First-principles data

(COS)3(CO2)14 [P1] / r²SCAN+rVV10 / bulk modulus: 9 GPa
Sn3AlNi4TaHf3 [P-42m, no. 111] / r²SCAN / bulk modulus: 145 GPa